Calculated properties

NiAs-type vanadium phosphide
functional: r²SCAN
magnetic moment per atom: 0.00 μ_B/atom

ordered K₀.₅Na₀.₅AlTeS [C2/c]
functional: r²SCAN+rVV10
magnetic moment per atom: 0.00 μ_B/atom

CsPb₂₆Se₂₆F [Fm3̄m]
functional: HSEsol
magnetic moment per atom: 0.00 μ_B/atom

Mg₃MoO₆ [R3̄]
functional: r²SCAN
magnetic moment per atom: 0.00 μ_B/atom

HgGa4As4Se [R3m]
functional: r²SCAN+rVV10
magnetic moment per atom: 0.00 μ_B/atom

Zr6AgAu2 [Fmmm]
functional: r²SCAN
magnetic moment per atom: 0.00 μ_B/atom

CdGaF₅ [C2/c]
functional: HSEsol
magnetic moment per atom: 0.00 μ_B/atom

ordered Na₀.₅Li₀.₅ScHf₂S₆ [C2/m]
functional: r²SCAN
magnetic moment per atom: 0.00 μ_B/atom

Ti₁₂Co₁₄Al₃₃ [R3m]
functional: r²SCAN
magnetic moment per atom: 0.00 μ_B/atom

Mg4V2O9 [P-3c1]
functional: r²SCAN
magnetic moment per atom: 0.00 μ_B/atom

RbPb₄(AsO₄)₃ [P6₃]
functional: r²SCAN+rVV10
magnetic moment per atom: 0.00 μ_B/atom

NiGa₁₆TiSn₆O₄₀ [P1]
functional: r²SCANh
magnetic moment per atom: 0.00 μ_B/atom

Y₃BiTi₄O₁₄ [C2/c]
functional: PBEsol
magnetic moment per atom: 0.00 μ_B/atom

NiSeS [Pmn2₁]
functional: r²SCAN+rVV10
magnetic moment per atom: 0.00 μ_B/atom

CeS₂ (cerium disulfide) [P2₁/c]
functional: r²SCAN
remark: the magnetic order is undecided
magnetic moment per atom: 0.33 μ_B/atom

D019 WIr₃
functional: r²SCAN
magnetic moment per atom: 0.00 μ_B/atom